Computed values

formula, space group, case, method, result
AgCuS, "Pnma, no. 62", +1% uniaxial strain along [010], DFT (PBE), first-shell Cu bond distance (max.) 2.342 Å; avg. transverse strain εT -0.357 %
Ag5CuSn2, Pmm2, -, DFT (PBEsol), first-shell Cu bond distance (max.) 2.972 Å